First-principles data

4H-SiC with SiO2 films on its polar faces, C atom (bonded to 1 H at 1.08 Å and 3 Si at 1.86 to 1.87 Å; bonded to the added H; 3.9 Å into the 4H-SiC from the interface at the Si face (0001) of 4H-SiC) at a Si vacancy with added 3 H (charge 0; spin moment 1 μB; 3.1 Å into the 4H-SiC from the interface at the Si face (0001) of 4H-SiC) in a stack by HSE (remark: one small model of the interface) => ground-state intrinsic atomic orbital (IAO) charge on the carbon atom -0.99 e